r2SCAN+rVV10 run on C14H8F6N2 (P2_1/c, No. 14) finished: electron DOS mass m_de = 11 m_e, effective density of states in the conduction band at 300 K = 9e+20 per cm³, ΔE to next CB = 0.00 eV, valence band DOS mass = 32 m_e, N_V (300 K) = 4.5e+21 per cm³, VB1–VB2 splitting = 0.00 eV
r2SCAN run on PrBiCu2O2S2 (P4mm, No. 99) finished: electron DOS mass m_de = 0.35 m_e, effective density of states in the conduction band at 300 K = 5.1e+18 per cm³, ΔE to next CB = 1.48 eV, m_h* = 2.5 m_e, valence band DOS mass = 6.4 m_e, N_V (300 K) = 4.1e+20 per cm³
r2SCAN run on Cs4Ca3F10 (I4/mmm, No. 139) finished: electron DOS mass m_de = 0.63 m_e, effective density of states in the conduction band at 300 K = 1.3e+19 per cm³, ΔE to next CB = 0.35 eV, m_h* = 4.4 m_e, valence band DOS mass = 9.3 m_e, N_V (300 K) = 7.1e+20 per cm³
r2SCAN+rVV10 run on AcNpN2I (P2_1/m, No. 11) finished: electron DOS mass m_de = 9.2 m_e, effective density of states in the conduction band at 300 K = 7e+20 per cm³, energy separation to the next conduction band of the same spin = 0.21 eV, m_h* = 4.8 m_e, valence band DOS mass = 8.1 m_e, N_V (300 K) = 5.7e+20 per cm³
r2SCAN+U run on CaBi2FeO6 (R3, No. 146) finished: electron DOS mass m_de = 12 m_e, effective density of states in the conduction band at 300 K = 1e+21 per cm³, energy separation to the next conduction band of the same spin = 1.75 eV, m_h* = 8.5 m_e, valence band DOS mass = 12 m_e, N_V (300 K) = 1e+21 per cm³
r2SCAN run on Cm2SiO4(CO3) (P-1) finished: electron DOS mass m_de = 30 m_e, effective density of states in the conduction band at 300 K = 4.1e+21 per cm³, energy separation to the next conduction band of the same spin = 0.01 eV, m_h* = 7.8 m_e, valence band DOS mass = 8.6 m_e, N_V (300 K) = 6.3e+20 per cm³
r2SCAN run on GdPaO4 (R-3m, No. 166) finished: electron DOS mass m_de = 6.5 m_e, effective density of states in the conduction band at 300 K = 4.1e+20 per cm³, energy separation to the next conduction band of the same spin = 0.00 eV, m_h* = 4.6 m_e, valence band DOS mass = 7.7 m_e, N_V (300 K) = 5.4e+20 per cm³
r2SCAN+rVV10 run on C10H4Br4N2 (P-1, No. 2) finished: electron DOS mass m_de = 9.5 m_e, effective density of states in the conduction band at 300 K = 7.3e+20 per cm³, ΔE to next CB = 0.00 eV, m_h* = 3.4 m_e, valence band DOS mass = 3.1 m_e, N_V (300 K) = 1.4e+20 per cm³
r2SCAN+rVV10 run on CsRbAgBi (Ama2, No. 40) finished: electron DOS mass m_de = 0.21 m_e, effective density of states in the conduction band at 300 K = 2.5e+18 per cm³, ΔE to next CB = 0.27 eV, m_h* = 3.1 m_e, valence band DOS mass = 7.8 m_e, N_V (300 K) = 5.5e+20 per cm³
r2SCAN+rVV10 run on C20H36N6NiS2 (P-1, No. 2) finished: electron DOS mass m_de = 18 m_e, effective density of states in the conduction band at 300 K = 2e+21 per cm³, ΔE to next CB = 0.40 eV, m_h* = 29 m_e, valence band DOS mass = 18 m_e, N_V (300 K) = 1.9e+21 per cm³
r2SCAN run on double perovskite Ca3WO6 finished: electron DOS mass m_de = 1.4 m_e, effective density of states in the conduction band at 300 K = 4.1e+19 per cm³, ΔE to next CB = 0.00 eV, m_h* = 5.7 m_e, valence band DOS mass = 9.2 m_e, N_V (300 K) = 7e+20 per cm³
r2SCAN run on Ac2IrO6 (P2_1/c, No. 14) finished: electron DOS mass m_de = 3.0 m_e, effective density of states in the conduction band at 300 K = 1.3e+20 per cm³, energy separation to the next conduction band of the same spin = 0.10 eV, m_h* = 7.9 m_e, valence band DOS mass = 12 m_e, N_V (300 K) = 1e+21 per cm³